Computed values

PBE predicts that a (11-20) slab of hexagonal perovskite caesium magnesium chloride (14.9 Å slab) has a mean distance to the nearest neighbour of 2.712 Å, a distance between the film's outermost nuclei of 14.37 Å and a shortest distance between two atoms of 2.449 Å.